First-principles data

With DFT-r2SCAN, we obtain for an O atom (bonded to 1 In and 3 Zn at 1.98 to 2.07 Å) in reduced-density amorphous InGaZnO₄ (ρ = 4.75 g cm⁻³) (quenched structure 5, no defects) (remark: such values missed their lab check; a learned potential made the glass) an oxygen-17 quadrupolar coupling C_Q of 2.96 MHz and a quadrupolar asymmetry parameter η_Q of 0.34.
With DFT-r2SCAN, we obtain for an O atom (bonded to 3 In; to 4 In without the defect; 3.17 Å from the defect) at an O vacancy (charge 0; the missing O was bonded to 3 In; nearest metals In at 1.8 Å, In at 2.3 Å, In at 2.3 Å, In at 3.1 Å and In at 3.6 Å) in a-In–Ga–Zn–O with cation ratio In:Ga:Zn = 10:1:1 (remark: such values missed their lab check; a learned potential made the glass; it may ionize in a larger cell) an oxygen-17 quadrupolar coupling C_Q of 2.51 MHz and a quadrupolar asymmetry parameter η_Q of 0.86.